First-principles data

Q: What does DFT-PBEsol give for BaPbZr2O6 (Pmm2, no. 25)?
A: The mean electron effective mass is 0.61 electron masses.

Q: What does DFT-PBE give for MgZn5O6 (Cm, no. 8)?
A: The mean electron effective mass is 0.18 electron masses.

Q: What does PBE+D3(BJ) give for WSSe (P-6m2) (remark: doubtful)?
A: The mean electron effective mass is 0.44 electron masses.

Q: What does AM05 give for Ge2InNbO6 (Amm2, no. 38)?
A: The mean electron effective mass is 0.81 electron masses.

Q: What does DFT-PBE give for Sr3Hf2O7 (I4/mmm, no. 139) (same cell size and shape as Sr3Ti2O7)?
A: The mean electron effective mass is 0.46 electron masses.

Task: estimate the optB88-vdW result for tetragonal scheelite NaO4I ((001)-plane biaxial strain: -3%).
Answer: mean electron effective mass 0.49 electron masses

Q: What does revPBE+D3(BJ) give for a 2D slab of BiSb5Se3Te6 (uniaxial strain εxx = -0.75%, x ∥ shortest lattice vector)?
A: The mean electron effective mass is 0.11 electron masses.

Task: estimate the DFT-PBE result for Ca3NSb (Pm-3m, no. 221) (remark: doubtful: the gap is so narrow that the bands may be inverted).
Answer: mean electron effective mass 0.12 electron masses

Q: What does RPBE give for WSe3 (P4/ncc, no. 130)?
A: The mean electron effective mass is 0.73 electron masses.

Task: estimate the DFT-PBEsol result for Cd2Zn2S3Se (P3m1) (+3.6% uniaxial strain along [1-100], other dimensions held).
Answer: mean electron effective mass 0.11 electron masses

Task: estimate the revPBE+D3(BJ) result for Sn2GeSiO8 (P2/m) (+3% biaxial strain in the (001) plane).
Answer: mean electron effective mass 0.19 electron masses

Q: What does DFT-PBE give for α-Sr3P2O8 (R-3m)?
A: The mean electron effective mass is 0.46 electron masses.

Task: estimate the DFT-PBEsol result for Mg2Zn2SeTe3 (Pm, no. 6) ((001)-plane biaxial strain: +1%).
Answer: mean electron effective mass 0.10 electron masses

Q: What does DFT (LDA) give for GeSiO4 (I41md, no. 109)?
A: The mean electron effective mass is 0.36 electron masses.

Task: estimate the DFT-PBEsol result for ZnHfO3 (R3c, no. 161) ((11-20)-plane biaxial strain: +1%).
Answer: mean electron effective mass 0.37 electron masses

Q: What does DFT-PBEsol give for Mg3ZnO4 (P3m1) (+3% biaxial strain in the (11-20) plane, other dimensions held)?
A: The mean electron effective mass is 0.29 electron masses.